First-principles data

compound & system & functional & result \\
\hline
one Cu atom adsorbed on 4% biaxially tensile-strained free-standing monolayer h-BN with a single B vacancy & at the site where it adsorbs & r²SCAN+rVV10 & Bader effective charge of Cu, positive for electron loss 1.05 e; Hirshfeld spin population of Cu, N↑ − N↓ 0.84 μ_B; net spin moment 2 μ_B; nearest-neighbor Cu–N distance 1.82 Å \\
CH3C(C)CH2* dissociation to CH3C(C)CH* + H* at the (10-15) surface of ruthenium & - & rev-vdW-DF2 & breaking C-H bond distance at the TS 1.60 Å; TS imaginary mode frequency with a frozen slab (absolute value) 849 1/cm; q_ads(TS), net Bader charge -0.77 e; E_ZPE(TS) − E_ZPE(IS) -0.10 eV \\